DFT results

compound, space group, case, functional, result
SiO4Se, "Pna21, no. 33", -, the Bethe-Salpeter equation (on r²SCAN's bands), lowest singlet exciton binding energy from the Bethe–Salpeter equation 2.434 eV; ΔEST 675.2 meV; first bright exciton's oscillator strength in its most strongly absorbed polarisation 1.9 per nm³; first bright exciton's total oscillator strength 0.65 per nm³; energy of the first non-dark singlet exciton relative to the lowest singlet 0.000 meV; first bright exciton energy above S1 0.000 meV
RbBa2SiO4F, I4/mcm, gap: G0W0, the Bethe-Salpeter equation (on r²SCAN's bands), lowest singlet exciton binding energy from the Bethe–Salpeter equation 1.217 eV; first bright exciton energy above S1 506 meV; energy of the first non-dark singlet exciton relative to the lowest singlet 313 meV; first bright exciton's total oscillator strength 1.58 per nm³; first bright exciton's oscillator strength in its most strongly absorbed polarisation 4.7 per nm³; ΔEST 51.5 meV
WSnZnBaO6, "R3m, no. 160", -, the Bethe-Salpeter equation (on r²SCAN's bands), lowest singlet exciton binding energy from the Bethe–Salpeter equation 0.727 eV; ΔEST 116.2 meV; first bright exciton's oscillator strength in its most strongly absorbed polarisation 1.7 per nm³; first bright exciton's total oscillator strength 0.57 per nm³; energy of the first non-dark singlet exciton relative to the lowest singlet 0.000 meV; energy difference ΔE between the lowest bright exciton and the lowest singlet state 0.000 meV
MoLiOBr2F3, "P-1, no. 2", -, the Bethe-Salpeter equation (on r²SCAN's bands), lowest singlet exciton binding energy from the Bethe–Salpeter equation 1.710 eV; first bright exciton energy above S1 266 meV; energy of the first non-dark singlet exciton relative to the lowest singlet 6 meV; first bright exciton's total oscillator strength 0.63 per nm³; first bright exciton's oscillator strength in its most strongly absorbed polarisation 1.9 per nm³; ΔEST 466.9 meV
CsCl3, P63/mmc, -, the Bethe-Salpeter equation (on r²SCAN's bands), lowest singlet exciton binding energy from the Bethe–Salpeter equation 1.839 eV; ΔEST 562.5 meV; first bright exciton's oscillator strength in its most strongly absorbed polarisation 40.7 per nm³; first bright exciton's total oscillator strength 13.58 per nm³; energy of the first non-dark singlet exciton relative to the lowest singlet 1081 meV; first bright exciton energy above S1 1141 meV
WYBaKO6, "P42/mmc, no. 131", -, the Bethe-Salpeter equation (on r²SCAN's bands), lowest singlet exciton binding energy from the Bethe–Salpeter equation 0.803 eV; first bright exciton energy above S1 721 meV; energy of the first non-dark singlet exciton relative to the lowest singlet 617 meV; first bright exciton's total oscillator strength 0.36 per nm³; first bright exciton's oscillator strength in its most strongly absorbed polarisation 1.1 per nm³; ΔEST 249.9 meV
Ca2HBr2F, "P42/nmc, no. 137", -, the Bethe-Salpeter equation (on r²SCAN's bands), lowest singlet exciton binding energy from the Bethe–Salpeter equation 0.755 eV; first bright exciton energy above S1 0.000 meV; energy of the first non-dark singlet exciton relative to the lowest singlet 0.000 meV; first bright exciton's total oscillator strength 3.94 per nm³; first bright exciton's oscillator strength in its most strongly absorbed polarisation 11.8 per nm³; ΔEST 404.5 meV
BNH2, "Pmc21, no. 26", -, the Bethe-Salpeter equation (on r²SCAN's bands), lowest singlet exciton binding energy from the Bethe–Salpeter equation 1.613 eV; first bright exciton energy above S1 2 meV; energy of the first non-dark singlet exciton relative to the lowest singlet 2 meV; first bright exciton's total oscillator strength 9.43 per nm³; first bright exciton's oscillator strength in its most strongly absorbed polarisation 28.3 per nm³; ΔEST 202.2 meV
BF13SOC2, "P1, no. 1", gap: G0W0, the Bethe-Salpeter equation (on r²SCAN's bands), lowest singlet exciton binding energy from the Bethe–Salpeter equation 5.122 eV; first bright exciton energy above S1 0.000 meV; energy of the first non-dark singlet exciton relative to the lowest singlet 0.000 meV; first bright exciton's total oscillator strength 0.12 per nm³; first bright exciton's oscillator strength in its most strongly absorbed polarisation 0.4 per nm³; ΔEST 1346.0 meV
Cs2N4O3, "R3m, no. 160", -, the Bethe-Salpeter equation (on r²SCAN's bands), lowest singlet exciton binding energy from the Bethe–Salpeter equation 3.792 eV; first bright exciton energy above S1 2434 meV; energy of the first non-dark singlet exciton relative to the lowest singlet 2388 meV; first bright exciton's total oscillator strength 0.10 per nm³; first bright exciton's oscillator strength in its most strongly absorbed polarisation 0.2 per nm³; ΔEST 426.2 meV
LiSbO2, Pbcn, -, the Bethe-Salpeter equation (on r²SCAN's bands), lowest singlet exciton binding energy from the Bethe–Salpeter equation 0.944 eV; ΔEST 592.0 meV; energy of the first non-dark singlet exciton relative to the lowest singlet 0.000 meV
BiOF2, "P-1, no. 2", -, the Bethe-Salpeter equation (on r²SCAN's bands), lowest singlet exciton binding energy from the Bethe–Salpeter equation 0.648 eV; ΔEST 286.9 meV; first bright exciton's oscillator strength in its most strongly absorbed polarisation 6.8 per nm³; first bright exciton's total oscillator strength 2.27 per nm³; energy of the first non-dark singlet exciton relative to the lowest singlet 0.000 meV; first bright exciton energy above S1 0.000 meV
WTiBaO6, "Pmc21, no. 26", -, the Bethe-Salpeter equation (on r²SCAN's bands), lowest singlet exciton binding energy from the Bethe–Salpeter equation 0.446 eV; first bright exciton energy above S1 0.000 meV; energy of the first non-dark singlet exciton relative to the lowest singlet 0.000 meV; first bright exciton's total oscillator strength 1.27 per nm³; first bright exciton's oscillator strength in its most strongly absorbed polarisation 3.8 per nm³; ΔEST 35.1 meV
Mo2BaK2O8, "R-3m, no. 166", gap: G0W0, the Bethe-Salpeter equation (on r²SCAN's bands), lowest singlet exciton binding energy from the Bethe–Salpeter equation 2.676 eV; first bright exciton energy above S1 282 meV; energy of the first non-dark singlet exciton relative to the lowest singlet 282 meV; first bright exciton's total oscillator strength 0.48 per nm³; first bright exciton's oscillator strength in its most strongly absorbed polarisation 0.7 per nm³; ΔEST 466.7 meV
K2(NO3)(N3), Pca21, -, the Bethe-Salpeter equation (on r²SCAN's bands), lowest singlet exciton binding energy from the Bethe–Salpeter equation 2.876 eV; energy of the first non-dark singlet exciton relative to the lowest singlet 2448 meV; ΔEST 409.9 meV
VO(AsO4) (vanadyl arsenate), "P4/n, no. 85", -, the Bethe-Salpeter equation (on r²SCAN's bands), lowest singlet exciton binding energy from the Bethe–Salpeter equation 1.293 eV; energy of the first non-dark singlet exciton relative to the lowest singlet 0.000 meV; ΔEST 463.7 meV
Ta13RhO34, "P-1, no. 2", -, the Bethe-Salpeter equation (on r²SCAN's bands), lowest singlet exciton binding energy from the Bethe–Salpeter equation 1.268 eV; ΔEST 445.2 meV; energy of the first non-dark singlet exciton relative to the lowest singlet 834 meV
MoKF7, "R3, no. 146", gap: G0W0, the Bethe-Salpeter equation (on r²SCAN's bands), lowest singlet exciton binding energy from the Bethe–Salpeter equation 3.511 eV; first bright exciton energy above S1 1096 meV; energy of the first non-dark singlet exciton relative to the lowest singlet 302 meV; first bright exciton's total oscillator strength 0.11 per nm³; first bright exciton's oscillator strength in its most strongly absorbed polarisation 0.2 per nm³; ΔEST 215.2 meV
PbSiF6 (lead fluosilicate), "R-3m, no. 166", -, the Bethe-Salpeter equation (on r²SCAN's bands), lowest singlet exciton binding energy from the Bethe–Salpeter equation 1.337 eV; first bright exciton energy above S1 0.000 meV; energy of the first non-dark singlet exciton relative to the lowest singlet 0.000 meV; first bright exciton's total oscillator strength 16.12 per nm³; first bright exciton's oscillator strength in its most strongly absorbed polarisation 24.2 per nm³; ΔEST 1002.3 meV
Cu3K2S2F, "R-3m, no. 166", -, the Bethe-Salpeter equation (on r²SCAN's bands), lowest singlet exciton binding energy from the Bethe–Salpeter equation 0.343 eV; first bright exciton energy above S1 0.000 meV; energy of the first non-dark singlet exciton relative to the lowest singlet 0.000 meV; first bright exciton's total oscillator strength 2.23 per nm³; first bright exciton's oscillator strength in its most strongly absorbed polarisation 3.3 per nm³; ΔEST 25.6 meV
Sn3W2O9, P21/c, -, the Bethe-Salpeter equation (on r²SCAN's bands), lowest singlet exciton binding energy from the Bethe–Salpeter equation 0.688 eV; first bright exciton energy above S1 29 meV; energy of the first non-dark singlet exciton relative to the lowest singlet 29 meV; first bright exciton's total oscillator strength 0.60 per nm³; first bright exciton's oscillator strength in its most strongly absorbed polarisation 1.8 per nm³; ΔEST 186.9 meV
B6O7N5H11, "P21, no. 4", -, the Bethe-Salpeter equation (on r²SCAN's bands), lowest singlet exciton binding energy from the Bethe–Salpeter equation 1.579 eV; ΔEST 329.2 meV; first bright exciton's oscillator strength in its most strongly absorbed polarisation 23.7 per nm³; first bright exciton's total oscillator strength 7.88 per nm³; energy of the first non-dark singlet exciton relative to the lowest singlet 12 meV; first bright exciton energy above S1 12 meV
B4O3N2, P1, -, the Bethe-Salpeter equation (on r²SCAN's bands), lowest singlet exciton binding energy from the Bethe–Salpeter equation 1.101 eV; first bright exciton energy above S1 0.000 meV; energy of the first non-dark singlet exciton relative to the lowest singlet 0.000 meV; first bright exciton's total oscillator strength 6.63 per nm³; first bright exciton's oscillator strength in its most strongly absorbed polarisation 19.9 per nm³; ΔEST 215.8 meV
SnP2O7, P21/c, -, the Bethe-Salpeter equation (on r²SCAN's bands), lowest singlet exciton binding energy from the Bethe–Salpeter equation 1.222 eV; first bright exciton energy above S1 465 meV; energy of the first non-dark singlet exciton relative to the lowest singlet 159 meV; first bright exciton's total oscillator strength 0.36 per nm³; first bright exciton's oscillator strength in its most strongly absorbed polarisation 1.1 per nm³; ΔEST 243.8 meV
C16H20B2N2, "P-1, no. 2", -, the Bethe-Salpeter equation (on r²SCAN's bands), lowest singlet exciton binding energy from the Bethe–Salpeter equation 0.815 eV; first bright exciton energy above S1 0.000 meV; energy of the first non-dark singlet exciton relative to the lowest singlet 0.000 meV; first bright exciton's total oscillator strength 2.66 per nm³; first bright exciton's oscillator strength in its most strongly absorbed polarisation 8.0 per nm³; ΔEST 1368.4 meV
CeOCl2, "P63/mmc, no. 194", -, the Bethe-Salpeter equation (on r²SCAN's bands), lowest singlet exciton binding energy from the Bethe–Salpeter equation 0.642 eV; ΔEST 13.3 meV; first bright exciton's oscillator strength in its most strongly absorbed polarisation 2.3 per nm³; first bright exciton's total oscillator strength 1.55 per nm³; energy of the first non-dark singlet exciton relative to the lowest singlet 79 meV; first bright exciton energy above S1 79 meV
KCdCl3 (potassium trichlorocadmate), "Pnma, no. 62", gap: G0W0, the Bethe-Salpeter equation (on r²SCAN's bands), lowest singlet exciton binding energy from the Bethe–Salpeter equation 0.760 eV; first bright exciton energy above S1 13 meV; energy of the first non-dark singlet exciton relative to the lowest singlet 13 meV; first bright exciton's total oscillator strength 0.95 per nm³; first bright exciton's oscillator strength in its most strongly absorbed polarisation 2.9 per nm³; ΔEST 398.1 meV
BaPd3Hf4O12, Im-3, -, the Bethe-Salpeter equation (on r²SCAN's bands), lowest singlet exciton binding energy from the Bethe–Salpeter equation 1.052 eV; first bright exciton energy above S1 848 meV; energy of the first non-dark singlet exciton relative to the lowest singlet 848 meV; first bright exciton's total oscillator strength 0.20 per nm³; first bright exciton's oscillator strength in its most strongly absorbed polarisation 0.2 per nm³; ΔEST 521.3 meV
BaTeF6, "P-1, no. 2", gap: G0W0, the Bethe-Salpeter equation (on r²SCAN's bands), lowest singlet exciton binding energy from the Bethe–Salpeter equation 1.392 eV; first bright exciton energy above S1 90 meV; energy of the first non-dark singlet exciton relative to the lowest singlet 90 meV; first bright exciton's total oscillator strength 1.59 per nm³; first bright exciton's oscillator strength in its most strongly absorbed polarisation 4.8 per nm³; ΔEST 1245.0 meV
ordered Sr0.5Ca0.5O2, "C2, no. 5", gap: G0W0, the Bethe-Salpeter equation (on r²SCAN's bands), lowest singlet exciton binding energy from the Bethe–Salpeter equation 2.082 eV; first bright exciton energy above S1 1427 meV; energy of the first non-dark singlet exciton relative to the lowest singlet 0.000 meV; first bright exciton's total oscillator strength 0.11 per nm³; first bright exciton's oscillator strength in its most strongly absorbed polarisation 0.3 per nm³; ΔEST 1095.0 meV
SnTe2O6, "P21/c, no. 14", gap: G0W0, the Bethe-Salpeter equation (on r²SCAN's bands), lowest singlet exciton binding energy from the Bethe–Salpeter equation 0.793 eV; first bright exciton energy above S1 0.000 meV; energy of the first non-dark singlet exciton relative to the lowest singlet 0.000 meV; first bright exciton's total oscillator strength 1.33 per nm³; first bright exciton's oscillator strength in its most strongly absorbed polarisation 4.0 per nm³; ΔEST 625.6 meV
Ta3RhAl2O6F12, "P-3, no. 147", -, the Bethe-Salpeter equation (on r²SCAN's bands), lowest singlet exciton binding energy from the Bethe–Salpeter equation 4.417 eV; ΔEST 622.1 meV; energy of the first non-dark singlet exciton relative to the lowest singlet 3496 meV